First-principles data

CsPbIBr2 (cesium lead iodide dibromide) [P4/mmm] / DFT (PBE) (remark: doubtful: the cell and its end members may not have kept one structure) / ΔE_mix vs. Pm-3m CsPbBr3 and Pm-3m CsPbI3 3.803 meV atom⁻¹
CsPbI2Br perovskite [P4/mmm] / PBE+D3(BJ) (remark: doubtful: it includes the strain energy of another functional's geometry) / ΔE_mix vs. Pm-3m CsPbBr3 and Pm-3m CsPbI3 2.830 meV atom⁻¹